PBEsol run on CaSiS3 (space group Pm-3m) finished: Poisson's ratio (Hill average) = 0.271, longitudinal speed of sound in a polycrystal = 6.819 km/s, transverse speed of sound in a polycrystal = 3.822 km/s, elastic Debye temperature = 472.0 K
PBEsol run on SnSTe (space group F-43m, No. 216), in the ReSTe lattice finished: Poisson's ratio (Hill average) = 0.426, longitudinal speed of sound in a polycrystal = 4.444 km/s, transverse speed of sound in a polycrystal = 1.595 km/s, elastic Debye temperature = 195.5 K
r²SCAN run on barium strontium molybdenum oxide Ba2SrMoO6 (space group Fm-3m, No. 225) finished: Poisson's ratio (Hill average) = 0.339
SG4 run on titanium germanide Ti3Ge (space group Pm-3n, No. 223) finished: Poisson's ratio (Hill average) = 0.304, longitudinal speed of sound in a polycrystal = 6.103 km/s, transverse speed of sound in a polycrystal = 3.235 km/s, elastic Debye temperature = 431.4 K
PBEsol run on Ta-Mo compound TaMo2 (space group Fd-3m, No. 227), in the TaV2 lattice finished: Poisson's ratio (Hill average) = 0.421, longitudinal speed of sound in a polycrystal = 5.950 km/s, transverse speed of sound in a polycrystal = 2.197 km/s, elastic Debye temperature = 303.7 K
optB86b-vdW run on Sc-Ir-Ga compound ScIr2Ga (space group Fm-3m, No. 225) finished: Poisson's ratio (Hill average) = 0.296, longitudinal speed of sound in a polycrystal = 4.938 km/s, transverse speed of sound in a polycrystal = 2.655 km/s, elastic Debye temperature = 357.4 K
N12 run on Rh7Si (space group Fm-3m) finished: Poisson's ratio (Hill average) = 0.283, longitudinal speed of sound in a polycrystal = 6.240 km/s, transverse speed of sound in a polycrystal = 3.431 km/s, elastic Debye temperature = 478.5 K
PBEsol run on lanthanum copper oxide LaCu3O4 (space group Pm-3n, No. 223) finished: Poisson's ratio (Hill average) = 0.353, longitudinal speed of sound in a polycrystal = 5.842 km/s, transverse speed of sound in a polycrystal = 2.781 km/s, elastic Debye temperature = 411.4 K
PBEsol run on Co-Cu compound CoCu (space group Pmma, No. 51), external pressure of 20 GPa finished: Poisson's ratio (Hill average) = 0.356, longitudinal speed of sound in a polycrystal = 6.378 km/s, transverse speed of sound in a polycrystal = 3.012 km/s, elastic Debye temperature = 467.7 K
PBEsol run on NaCaCoH6 (space group F-43m) finished: Poisson's ratio (Hill average) = 0.214, longitudinal speed of sound in a polycrystal = 5.954 km/s, transverse speed of sound in a polycrystal = 3.590 km/s, elastic Debye temperature = 564.7 K
PBEsol run on Sc4GeTe3 (space group Pm-3m) finished: Poisson's ratio (Hill average) = 0.272, longitudinal speed of sound in a polycrystal = 4.780 km/s, transverse speed of sound in a polycrystal = 2.677 km/s, elastic Debye temperature = 310.1 K
r²SCAN run on pyrite-type PtP2 (space group Pa-3) finished: Poisson's ratio (Hill average) = 0.219, longitudinal speed of sound in a polycrystal = 6.378 km/s, transverse speed of sound in a polycrystal = 3.827 km/s, elastic Debye temperature = 504.3 K
PBEsol run on La-Ce-Mn-Al compound LaCeMn2Al6 (space group Fm-3m, No. 225) finished: Poisson's ratio (Hill average) = 0.235, longitudinal speed of sound in a polycrystal = 6.093 km/s, transverse speed of sound in a polycrystal = 3.587 km/s, elastic Debye temperature = 443.4 K
LDA run on sodium barium phosphide NaBaP (space group F-43m, No. 216) finished: Poisson's ratio (Hill average) = 0.332, longitudinal speed of sound in a polycrystal = 3.823 km/s, transverse speed of sound in a polycrystal = 1.917 km/s, elastic Debye temperature = 204.6 K
r²SCAN run on MgSnBr6 (space group R-3) (remark: doubtful: two programs disagree under PBEsol) finished: Poisson's ratio (Hill average) = 0.234
r²SCAN run on palladium phosphide PdP2 (space group Pa-3, No. 205) finished: Poisson's ratio (Hill average) = 0.232, longitudinal speed of sound in a polycrystal = 6.947 km/s, transverse speed of sound in a polycrystal = 4.102 km/s, elastic Debye temperature = 539.8 K
HSE06 run on Au-Rh compound AuRh7 (space group Fm-3m, No. 225) finished: Poisson's ratio (Hill average) = 0.301, longitudinal speed of sound in a polycrystal = 5.616 km/s, transverse speed of sound in a polycrystal = 2.997 km/s, elastic Debye temperature = 413.8 K
WC run on Ba2KO6I (space group Fm-3m, No. 225) finished: Poisson's ratio (Hill average) = 0.318, longitudinal speed of sound in a polycrystal = 4.764 km/s, transverse speed of sound in a polycrystal = 2.464 km/s, elastic Debye temperature = 324.7 K
PBEsol run on alpha-PbCsCl3 finished: Poisson's ratio (Hill average) = 0.324, longitudinal speed of sound in a polycrystal = 3.046 km/s, transverse speed of sound in a polycrystal = 1.554 km/s, elastic Debye temperature = 158.1 K [measured: Poisson's ratio 0.373 (cubic perovskite, 323 K, Hill average of single-crystal constants, pulse ultrasonic elastic constants), longitudinal speed of sound 2.594 km/s (cubic perovskite, single crystal, 323 K, isotropic Hill average from single-crystal elastic constants, ultrasonic pulse), transverse speed of sound 1.166 km/s (cubic perovskite, 323 K, isotropic Hill average from single-crystal constants, pulse ultrasonic elastic constants), Debye temperature 119 K (cubic perovskite, single crystal, 323 K, from elastic constants, isotropic Hill average from single-crystal elastic constants, ultrasonic pulse)]
r²SCAN run on barium tungsten gallium oxide Ba2WGaO6 (space group Fm-3m, No. 225) finished: Poisson's ratio (Hill average) = 0.288, longitudinal speed of sound in a polycrystal = 6.047 km/s, transverse speed of sound in a polycrystal = 3.299 km/s, elastic Debye temperature = 466.4 K
PBEsol run on half-Heusler ScNiSb (space group F-43m) finished: Poisson's ratio (Hill average) = 0.237, longitudinal speed of sound in a polycrystal = 5.599 km/s, transverse speed of sound in a polycrystal = 3.286 km/s, elastic Debye temperature = 412.0 K
r²SCAN run on CsGaCl3 (space group Pm-3m), started as Pm-3m finished: Poisson's ratio (Hill average) = 0.298, longitudinal speed of sound in a polycrystal = 3.876 km/s, transverse speed of sound in a polycrystal = 2.078 km/s, elastic Debye temperature = 229.6 K
PBEsol run on tantalum boride TaB12 (space group Fm-3m, No. 225) finished: Poisson's ratio (Hill average) = 0.214, longitudinal speed of sound in a polycrystal = 9.586 km/s, transverse speed of sound in a polycrystal = 5.779 km/s, elastic Debye temperature = 972.1 K
PBEsol run on MnPtCu2 (space group P4/mmm) finished: Poisson's ratio (Hill average) = 0.319, longitudinal speed of sound in a polycrystal = 4.802 km/s, transverse speed of sound in a polycrystal = 2.474 km/s, elastic Debye temperature = 351.4 K